amorphous InGaZnO4 of low density (4.75 g/cm³), Zn atom (neighbours O at 1.85, 1.89 and 1.90 Å; nearest metal Ga at 2.88 Å; 2.46 Å from the defect) at an O vacancy (charge +2; the missing O was bonded to 1 In, 1 Ga and 1 Zn; nearest metals In at 2.4 Å, Zn at 2.5 Å, Ga at 3.0 Å, Ga at 3.4 Å and Zn at 3.8 Å) | LAK on r2SCAN geometries (remark: such values missed their lab check; a learned potential made the glass; includes a lasting rearrangement of the glass) | zinc-67 quadrupolar coupling C_Q: 54.6 MHz | η (EFG): 0.15